Simulation summary

formula	symmetry	method	result
intermetallic Y$_{4}$CoRh$_{3}$	P4/mmm	r²SCAN	plasma energy 3.36 eV; Fermi velocity v$_{F}$ (rms) 5.03 ×10⁵ m/s; interconnect figure of merit ρλ 24.6 ×10⁻¹⁶ Ω m²; lowest free-carrier plasma energy 3.08 eV; largest principal plasma frequency 3.85 eV; ρ × λ (best axis) 22.2 ×10⁻¹⁶ Ω m²
Ca6PdSb2	P-62m	r²SCAN+rVV10	μ_0M_s 0.031 T; spin polarization at the Fermi level -71 %
intermetallic La$_{4}$Zn$_{3}$Ga	R$\bar{3}$m	r²SCAN	elastic stiffness constant C$_{11}$ 91.5 GPa; elastic stiffness constant C$_{12}$ 32.5 GPa; elastic stiffness constant C$_{13}$ 26.3 GPa; elastic stiffness constant C$_{33}$ 96.1 GPa; elastic stiffness constant C$_{44}$ 22.5 GPa; elastic stiffness constant C$_{14}$ -8.7 GPa
Mg$_{2}$GeSe$_{4}$	I$\bar{4}$2m	r²SCAN+rVV10 shifted to the HSE06 gap	direct absorption onset at α = 1 μm⁻¹ 3.45 eV; computed absorption onset energy minus bandgap 0.83 eV; direct absorption onset at α = 10 μm⁻¹ 3.75 eV; α$_{direct}$ at λ = 589 nm 0.00 per μm; theoretical maximum power conversion efficiency of a 0.5 μm thick solar cell from direct absorption 1.2 %
cesium rubidium silver fluoride (CsRb$_{2}$AgF$_{5}$)	Immm	r²SCAN	Ag local moment 0.56 μ_B
LaRuGa3	Pm-3m	r²SCAN	μ_0M_s 0.010 T; spin polarization at the Fermi level -22 %
strontium imide	Pnma	GW (G₀W₀@r²SCAN)	computed E$_{g}$ (direct) 3.87 eV; Z factor at the valence band edge 0.76; QP weight at the CBM 0.83; computed E$_{g}$ (with SOC) 3.86 eV; computed direct band gap with SOC 3.86 eV
KGe$_{2}$VCl$_{8}$	P$\bar{1}$	r²SCAN+U+rVV10	K-site V$_{zz}$ -1.13 ×10²¹ V/m²; η$_{Q}$(K) 0.16; magnitude of the K quadrupole coupling constant 1.65 MHz; highest nuclear quadrupole resonance frequency of potassium 0.829 MHz; Ge-site V$_{zz}$ -17.3 ×10²¹ V/m²; η$_{Q}$(Ge) 0.19
K2PtO2	Cmc21	r²SCAN	energy separation between the two highest valence bands 0.00 eV
niobium indium boride (Nb$_{3}$InB$_{2}$)	P6$_{3}$/mmc	r²SCAN	Im ε$_{inter}$ at ħω = 0.5 eV 49; Im ε$_{inter}$ at ħω = 0.75 eV 33; Im ε$_{inter}$ at ħω = 1 eV 23; Im ε$_{inter}$ at ħω = 1.25 eV 24; Im ε$_{inter}$ at ħω = 1.5 eV 28; Im ε$_{inter}$ at ħω = 2 eV 18
intermetallic CoNi	C2	r²SCAN	NN Co–Co separation 2.45 angstrom; NN Ni–Ni separation 2.45 angstrom
strontium selenide (Sr$_{6}$Se$_{5}$)	C2/m	r²SCAN+rVV10	per-atom electron population of the occupied Se(4p) states 5.4; band center ε_4p − E$_{VBM}$ of occupied Se states -3.51 eV